Simulation summary

Within r2SCAN, CsNaLi2(N3)4 [C2] is found to have a density of 2.15 g/cm³, an energy above competing phases of 79 meV/atom and a cohesive energy of 4.01 eV/atom.
Within r2SCAN+rVV10, LiAgGa2Te4 [I-4] is found to have a density of 5.34 g/cm³, an energy above competing phases of 0 meV/atom and a cohesive energy of 3.12 eV/atom.
Within PBEsol, BaCoSiO4 [Cc] is found to have a density of 4.67 g/cm³.
Within r2SCAN+rVV10, Bi2Th3O7Se2 [R-3m] is found to have a density of 9.21 g/cm³ and a cohesive energy of 6.52 eV/atom.